Computed values

When Lu2Mg2Co15 (No. 164) is calculated with r2SCAN, the E_form is -0.02 eV per atom.

We ran r2SCAN+U on CuNiF5 (No. 2) and found that its E_form is -1.93 eV per atom.

We ran r2SCAN on NaLaS4 (C2) and found that its E_form is -1.39 eV per atom.

When Na2WTcO6 (Fm-3m) is calculated with r2SCAN+U, the E_form is -2.10 eV per atom.

We ran r2SCAN on LiThON (R-3m) and found that its E_form is -2.23 eV per atom.

When CsFeTe2 (No. 119) is calculated with r2SCAN+rVV10, the E_form is -0.59 eV per atom.

Measurements on PbF4 (I4/mmm) find a formation enthalpy of -225.1 kcal/mol (single crystal, 298 K). We ran r2SCAN on PbF4 (lead tetrafluoride) (No. 171) and found that its E_form is -2.02 eV per atom.

We ran r2SCAN+rVV10 on CsFeWO5 (P31) and found that its E_form is -2.10 eV per atom.